Computed values

compound, space group, system, functional, surface energy σ [J m⁻²]
fluorite-type SrCl2, Fm-3m, (110) surface, r2SCAN+rVV10, 0.4
LuIn24Al7N32, P1, (1-11) surface, r²SCAN, 1.6
tetragonal sodium tantalate, -, (101) facet, r²SCAN, 1.2
AgRuTe4, P2/m, (101) surface, r²SCAN, 0.5